Calculated properties

1. wurtzite AlN, Ca_Al: DFT-r2SCAN shortest Ca–N bond length, q = 0 2.18 angstrom, calcium displacement from the lattice site in the 0 charge state 0.14 angstrom, shortest Ca–N bond length, q = -1 2.20 angstrom, calcium displacement from the lattice site in the -1 charge state 0.04 angstrom
2. β-Si3N4, Ca_Si: DFT-r2SCAN (remark: this charge state isn't settled) shortest Ca–N bond length, q = +1 2.26 angstrom, calcium displacement from the lattice site in the +1 charge state 2.26 angstrom